Calculations on a surface Ru atom (bonded to 6 Al and 4 Ru, and to Cl and Ga of the adsorbate; 0.2 Å above the adsorbate-free surface's top heavy atom) beside reacted GaCl3 (split into ClGa (on Ru) and 2 × Cl (on Al and Ru)) on clean (110) surface of RuAl (surface coverage 1.00 nm⁻²) with PBEsol ΔSCF on r2SCAN+rVV10 geometries (remark: its lab check passed, but had no case like this; other products may be lower) yield a Ru 3d5/2 core-level shift with respect to the substrate line of 0.12 eV.